Simulation summary

* Ge2 Si3 Sn1 (Cm, monoclinic): GGA-PBE mixing energy relative to SiGe and SiSn in the Cm structure 26.32 meV atom⁻¹